First-principles data

ordered GaAs₀.₂₅Sb₀.₇₅ in Amm2, #38, [010] axis strained uniaxially by -0.5% by PBE → lattice constant a 4.319 Å, lattice constant b 8.592 Å, lattice constant c 12.22 Å, density 5.268 g/cm³, mean distance to the nearest neighbour 2.593 Å, shortest distance from As to its first shell of neighbours 2.534 Å
BaHg₂Si₂Se₇ in Pc, #7 by PET-MAD-S 1.6 (machine-learned potential) → shear modulus (Hill average) 4.06 GPa, Young's modulus (Hill average) 10.94 GPa
C15 ZrZn2 in Fd-3m by LDA+SOC → density of states within about 0.2 eV of the Fermi level 1.261 states/eV per atom
ordered W₀.₈Mo₀.₂N in Amm2, #38, under uniaxial strain of +2% in the [010] direction, other dimensions fixed by PBE (remark: doubtful) → energy relative to the unstrained cell 7.668 meV/atom
Ag5CuSn2 in Pm, -3.6% uniaxial strain along [001] by PBE → density of states within about 0.2 eV of the Fermi level 0.286 states/eV per atom, energy relative to the unstrained cell 6.482 meV/atom, uniaxial stress, positive in tension -3.273 GPa
Al₂NP in R3m, #160, ε_biax = +3% in the (0001) plane, all other strains zero by PBEsol → mean distance to the nearest neighbour 2.056 Å, shortest distance from Al to its first shell of neighbours 1.913 Å, longest distance from Al to its first shell of neighbours 2.114 Å
EuSrAsI in R3m, #160, sheared by +2.25% between the [11̄00] and [0001] axes by HSEsol → net magnetic moment 1.75 μB per atom
Ba₂TiSnO₆ (barium titanium tin oxide) in P4/mmm, #123 by HSEsol → calculated smallest direct gap 3.405 eV
Mg₂TiGeO₆ in R3, #146, ε_biax = +3.6% in the (0001) plane, all other strains zero by r2SCAN+rVV10 → calculated band gap 3.32 eV
zinc-blende indium phosphide in F4̄3m, #216 by WC → hole mass (harmonic mean over directions) 0.068 m_e [experiment: hole mass 0.4 m_e (sphalerite)]
LaY₃Co₄Si₄ (lanthanum yttrium cobalt silicide) in P4mm, #99 by PBE → volume 18.2 Å³ per atom
ordered In₀.₅Al₁.₅O₃ in R3, #146 by r2SCAN (remark: without LO-TO splitting) → highest zone-center phonon frequency 726 cm⁻¹
SrMgMn₂O₅ (strontium magnesium manganese oxide) in Pmmm, #47 by MACE-MPA-0 (machine-learned potential) (remark: not the ground state) → lowest optical phonon at the zone centre (negative if imaginary) -263.9 cm⁻¹
ZrW₂MoN₄ (zirconium tungsten molybdenum nitride) in P2/m, #10, [100] axis strained uniaxially by -0.8% by PBEsol (remark: doubtful: the k-mesh, or the interpolation on it, may be too coarse) → density of states within about 0.2 eV of the Fermi level 0.406 states/eV per atom
GdOBr (gadolinium oxybromide) in P4/nmm, #129, under biaxial strain of -2% in the (001) plane by LDA → largest spin moment on one atom 6.873 μB
Li₂FeO₂ (lithium iron oxide) in Immm, #71 by BLYP → net magnetic moment 0.40 μB per atom
LiZnF₃ (lithium zinc fluoride) in Pm3̄m, #221 by PET-MAD-S 1.6 (machine-learned potential) → formation energy -2.28 eV per atom
B₂NP in P6̄m2, #187 by r2SCAN+rVV10 → mean electron effective mass 0.27 electron masses
rock-salt lanthanum monosulfide by PET-OMAD-S (machine-learned potential) → shear modulus (Hill average) 29.39 GPa, Young's modulus (Hill average) 80.43 GPa, elastic constant C11 200.2 GPa, elastic constant C12 52.49 GPa, elastic constant C44 14.07 GPa, Poisson's ratio (Hill average) 0.368
MgZn₆O₇ (magnesium zinc oxide) in C2/m, #12, [010] axis strained uniaxially by +2.4% by rigid-ion Morse (force field) → volume 9.2 Å³ per atom
InGaO3 in R-3, -1.6% uniaxial strain along [1-100] by PBE → calculated band gap 1.56 eV [experiment: unstrained InGaO3 (β-Ga2O3 type, C2/m): band gap 3.3 eV (approximate)]
Y₃TaO₇ (yttrium tantalum oxide) in Cmcm, #63, external pressure of 8 GPa by HSE06@PBE → calculated band gap 5.41 eV
PbTi₂ZrO₆ (lead titanium zirconium oxide) in R32, #155 by PBEsol → density of states within about 0.2 eV of the Fermi level 0.462 states/eV per atom, spin polarisation near the Fermi level 61.13 %, largest spin moment on one atom 0.852 μB
Pt₂Ge (platinum germanide) in P6₃/mmc, #194 by MACE-MPA-0 (machine-learned potential) → volume 15.7 Å³ per atom